{"compound": "hexagonal Ge6Ni6Ti", "space_group": "P6/mmm, no. 191", "system": "(10-11) slab, slab thickness = 7.5 Å", "method": "DFT-LDA", "remark": "doubtful: it includes the strain energy of another functional's geometry", "E_surf [J/m²]": 1.66}
{"compound": "η2-AlCu", "space_group": "C2/m, no. 12", "system": "Ga atom occupying an Al lattice site (next to 5 Al and 6 Cu), sublattice concentration 1/15", "method": "DFT (r2SCAN)", "a-axis length [Å]": 11.98, "b [Å]": 4.068, "unit-cell parameter c [Å]": 6.852, "avg. dopant–NN distance (11 neighbors) [Å]": 2.724, "volume change per atom [%]": 0.071}